Simulation summary

According to r2SCAN, the (10-11) face of TiAlCe3S7 in No. 173 (terminated by half a layer of S over Ce and Ti and, on the other side, terminated by half a layer of S over S) has an average surface formation energy of 0.84 J/m2 and an azimuthally averaged mean surface stress (tensile > 0) of 0.4 N/m.

At the r2SCAN+rVV10 level, the (103) face of Bi4Sr10O3 in No. 139 (terminated by Sr over SrO and, on the other side, terminated by SrO over Sr) shows an average surface formation energy of 0.53 J/m2 and an azimuthally averaged mean surface stress (tensile > 0) of 0.8 N/m.

According to r2SCAN, the (111) face of Rh3TmC in No. 221 (terminated by TmRh3 over C and, on the other side, terminated by C over TmRh3) has an average surface formation energy of 2.05 J/m2 and an azimuthally averaged mean surface stress (tensile > 0) of 2.2 N/m.

At the r2SCAN level, the (001) face of Rh2RuCoLa8 in No. 10 (terminated by 2 La over CoRu and, on the other side, terminated by 2 La over 2 Rh) shows an average surface formation energy of 0.90 J/m2 and an azimuthally averaged mean surface stress (tensile > 0) of 0.7 N/m.

At the r2SCAN level, the (111) face of MgSi23 in No. 223 (terminated by Si over Mg and 3 Si and, on the other side, terminated by Si over 3 Si) shows an average surface formation energy of 1.06 J/m2 and an azimuthally averaged mean surface stress (tensile > 0) of -0.4 N/m.

At the r2SCAN+rVV10 level, the (100) face of LaCs3Br6 in No. 15 (terminated by 1.5 Cs (out of 2 Cs) over 2 Br and, on the other side, terminated by 0.5 Cs (out of 2 Cs) over 3 Br, Cs, La, Cs, 3 Br, 2 Cs and 2 Br) shows an average surface formation energy of 0.24 J/m2 and an azimuthally averaged mean surface stress (tensile > 0) of 0.0 N/m.

At the r2SCAN level, the (0001) face of Gd2CBr in No. 194 (terminated by Gd over C and, on the other side, terminated by Br over Gd) shows an average surface formation energy of 0.55 J/m2 and an azimuthally averaged mean surface stress (tensile > 0) of 0.1 N/m.

At the r2SCAN level, the (010) face of Zn7MgO8 in No. 8 (terminated by MgZn3O4 over Zn4O4 and, on the other side, terminated by Zn4O4 over MgZn3O4) shows an average surface formation energy of 1.21 J/m2 and an azimuthally averaged mean surface stress (tensile > 0) of -0.6 N/m.

At the r2SCAN+rVV10 level, the (110) face of Al4SbAs3 in No. 215 (terminated by Al2SbAs over Al2As2 and, on the other side, terminated by Al2As2 over Al2SbAs) shows an average surface formation energy of 0.87 J/m2 and an azimuthally averaged mean surface stress (tensile > 0) of 0.6 N/m.

According to r2SCAN, the (001) face of FeSc3Si3 in No. 12 (terminated by Sc over Si and, on the other side, terminated by ScSi over ScSi) has an average surface formation energy of 1.52 J/m2 and an azimuthally averaged mean surface stress (tensile > 0) of 1.7 N/m.

According to r2SCAN, the (101) face of Zr9S2 in No. 141 (terminated by ZrS2 over 2 Zr and, on the other side, terminated by Zr over Zr and 3 Zr) has an average surface formation energy of 1.67 J/m2 and an azimuthally averaged mean surface stress (tensile > 0) of 1.6 N/m.

According to r2SCAN, the (111) face of HfSb in No. 198 (terminated by Hf over 3 Sb and, on the other side, terminated by Sb over 3 Hf) has an average surface formation energy of 1.30 J/m2 and an azimuthally averaged mean surface stress (tensile > 0) of 1.6 N/m.

At the r2SCAN level, the (101) surface of Zr2Ti2GeSi in P4mm (ending in half a plane of Zr over Ti and, on the other side, ending in half a plane of Zr over Zr and Ti) shows an average surface formation energy of 2.38 J/m2 and an azimuthally averaged mean surface stress (tensile > 0) of 1.0 N/m.

At the r2SCAN level, the (310) face of BeZn3S4 in No. 215 (terminated by Zn (out of Zn2S2) over S, Zn2S (out of Zn2S2), S, Be (out of ZnBe) and S and, on the other side, terminated by Zn (out of ZnBe) over S (out of Zn2S2), ZnBe, S, ZnS2 (out of Zn2S2) and S) shows an average surface formation energy of 0.81 J/m2, an energy of the lowest unoccupied surface state below the CBM of 0.20 eV and an azimuthally averaged mean surface stress (tensile > 0) of -0.2 N/m.

According to r2SCAN, the (100) face of Sn13Ni4Ca7 in No. 83 (terminated by Ca over Ca and Sn and, on the other side, terminated by Sn over CaSn) has an average surface formation energy of 0.80 J/m2 and an azimuthally averaged mean surface stress (tensile > 0) of 0.8 N/m.

According to r2SCAN, the (100) surface of Ni4GeSi3 in Pm (ending in half a plane of Ge over Si and, on the other side, ending in half a plane of Ge over Ni) has an average surface formation energy of 2.07 J/m2 and an azimuthally averaged mean surface stress (tensile > 0) of 3.0 N/m.

According to r2SCAN, the (100) face of CuAl2-type Cr2B (terminated by B over Cr and, on the other side, terminated by Cr over Cr) has an average surface formation energy of 4.24 J/m2 and an azimuthally averaged mean surface stress (tensile > 0) of 4.0 N/m.

At the r2SCAN level, the (100) face of Pd2Sr2Ge in No. 43 (terminated by Ge over Sr and, on the other side, terminated by SrPd over SrPd and Ge) shows an average surface formation energy of 0.86 J/m2 and an azimuthally averaged mean surface stress (tensile > 0) of 0.9 N/m.

According to r2SCAN, the (100) face of FeHfP in No. 62 (terminated by Hf over Hf and, on the other side, terminated by Fe over P) has an average surface formation energy of 2.34 J/m2 and an azimuthally averaged mean surface stress (tensile > 0) of 1.9 N/m.

According to r2SCAN, the (001) face of Ga7MgLa2 in No. 115 (terminated by half a layer of Ga over La and, on the other side, terminated by half a layer of Ga over MgGa) has an average surface formation energy of 1.03 J/m2 and an azimuthally averaged mean surface stress (tensile > 0) of 1.2 N/m.

According to r2SCAN, the (001) surface of LaNiRhSbP in P4/nmm (ending in half a plane of Sb over 2 Ni and, on the other side, ending in half a plane of Sb over La) has an average surface formation energy of 1.42 J/m2 and an azimuthally averaged mean surface stress (tensile > 0) of -0.4 N/m.

At the r2SCAN level, the (01-12) surface of Hf2MnFe3 in R-3m (ending in MnFe over Hf and, on the other side, ending in Hf over 2 Fe) shows an average surface formation energy of 2.62 J/m2 and an azimuthally averaged mean surface stress (tensile > 0) of 1.1 N/m.

At the r2SCAN level, the (001) face of CoAg2Ba2O2Se2 in No. 139 (terminated by half a layer of Se over 2 Ag and, on the other side, terminated by half a layer of Se over Ba) shows an average surface formation energy of 0.75 J/m2, an energy of the lowest unoccupied surface state below the CBM of 0.73 eV and an azimuthally averaged mean surface stress (tensile > 0) of 0.6 N/m.

According to r2SCAN, the (001) surface of Dy3Fe2Si3 in Cmcm (ending in DySi over Dy and, on the other side, ending in Dy over Fe) has an average surface formation energy of 1.36 J/m2 and an azimuthally averaged mean surface stress (tensile > 0) of 1.0 N/m.

According to r2SCAN, the (110) surface of FeBe5 in F-43m (ending in 2 Be over FeBe3 and, on the other side, ending in FeBe3 over 2 Be) has an average surface formation energy of 2.24 J/m2 and an azimuthally averaged mean surface stress (tensile > 0) of 1.6 N/m.

At the r2SCAN level, the (011) face of Sn2GaInBa3 in No. 44 (terminated by Ba over Sn and Ga and, on the other side, terminated by Ba over Ba and Sn) shows an average surface formation energy of 0.72 J/m2 and an azimuthally averaged mean surface stress (tensile > 0) of 0.3 N/m.

According to r2SCAN, the (100) face of Al16Rh7Ti6 in No. 225 (terminated by 4 Al over Ti and, on the other side, terminated by 4 Al over Ti4Rh3) has an average surface formation energy of 2.07 J/m2 and an azimuthally averaged mean surface stress (tensile > 0) of 1.3 N/m.

According to r2SCAN+rVV10, the (001) face of AlGaAg2Te4 in No. 82 (terminated by half a layer of AgGa over 2 Te) has an average surface formation energy of 0.58 J/m2, an energy of the lowest unoccupied surface state below the CBM of 0.78 eV and an azimuthally averaged mean surface stress (tensile > 0) of 0.7 N/m.

According to r2SCAN, the (001) face of AlYGe in No. 63 (terminated by Al over YGe and, on the other side, terminated by YGe over Al) has an average surface formation energy of 1.16 J/m2 and an azimuthally averaged mean surface stress (tensile > 0) of 1.2 N/m.

At the r2SCAN level, the (100) face of cubic quadruple perovskite Mn7SrO12 (terminated by 3 O (out of 4 O) over 4 Mn and, on the other side, terminated by O (out of 4 O) over SrMn3O4, 4 O and 4 Mn) shows an average surface formation energy of 1.53 J/m2 and an azimuthally averaged mean surface stress (tensile > 0) of 1.7 N/m.

According to r2SCAN+rVV10, the (101) face of AlGaAg2Se4 in No. 82 (terminated by Ag over Se, Ag, Se and Ga and, on the other side, terminated by Se over Al) has an average surface formation energy of 0.54 J/m2 and an azimuthally averaged mean surface stress (tensile > 0) of 0.1 N/m.

At the r2SCAN level, the (100) face of Fe5ZrP3 in No. 62 (terminated by Fe over P and, on the other side, terminated by 2 Fe over Fe) shows an average surface formation energy of 1.92 J/m2 and an azimuthally averaged mean surface stress (tensile > 0) of 0.3 N/m.